Crystal & Method & G [GPa] & Modulus of elasticity in tension [GPa] \\
\hline
CrB-type SrSi & DFT (r2SCAN) & 33.6 & 81 \\